Within r²SCAN, MgZnO$_{2}$:Al (space group Pmc2₁) with Al substituting 12.5% of Mg, [Al_Mg] = 2.6×10²¹ cm⁻³ (ordered alloy, periodic dopants in charge state q = 0, undoped lattice parameters from r2SCAN, w/o SOC) (remark: the same calculation in HSE06 missed its lab check) is found to have a calculated Δ(E$_{C}$ − E$_{V}$) of the pristine host with the same density n of jellium-compensated electrons of -0.062 eV, a blue shift of the absorption edge of the undoped host at the same electron concentration in jellium of 1.539 eV, an optical effective mass for the same electron doping modelled by a uniform neutralising background instead of dopants of 0.599 m_e and an unscreened plasma frequency of the undoped host with the same number of electrons in a jellium background of 2.47 eV.